AM05 run on Hg3SeTe2 (space group P-3m1) (remark: doubtful) finished: near-Fermi-level density of states (DOS, window half-width ≈ 0.2 eV) = 0.487 states/eV per atom
PBEsol run on rhombohedral VAlGe2 (space group R3m), at 20 GPa finished: near-Fermi-level density of states (DOS, window half-width ≈ 0.2 eV) = 1.288 states/eV per atom, mean magnitude of the group velocity on the Fermi surface = 3.026 10⁵ m/s
LAK run on trigonal VMnSb2 (space group P-3m1) finished: near-Fermi-level density of states (DOS, window half-width ≈ 0.2 eV) = 0.474 states/eV per atom, mean magnitude of the group velocity on the Fermi surface = 4.514 10⁵ m/s, spin polarization near the Fermi level = 16.41 %, largest local magnetic moment (spin contribution) = 3.525 μ_B
PBEsol run on Ag2Cl3 (space group R-3c) finished: near-Fermi-level density of states (DOS, window half-width ≈ 0.2 eV) = 0.976 states/eV per atom